Simulation summary

compound; space group; system; method; result
ordered Ge0.125Si0.875; P-4m2; neutral native germanium interstitial (Ge_i), 64 atoms per supercell; GFN1-xTB (tight binding); "calculated widest band gap in the vicinity of the Fermi level 0.382 eV; calculated electronic gap between occupied and empty levels 0.000 eV"
FeTa6V; I4/mmm; (100) slab, 8.9-Å-thick slab; PET-OMat-S (machine-learned potential); specific surface energy 2.3 J m-2
K2N2O5; P1; neutral missing potassium atom (v_K) (6-fold site), 54-atom simulation cell, with respect to the elemental phases; PBEsol; ΔE_f 4.0 eV
Cd4Hg2S3Te3; Cm; -; HSE06; atomic volume 30 Å3/atom